Computed values

At the r2SCAN meta-GGA level, InZr3H2 (Ama2, No. 40) shows a magnetic moment of 0.24 μB per atom.
According to r2SCAN meta-GGA, AlLa (Cmcm, No. 63) has a magnetic moment of 0.00 μB per atom.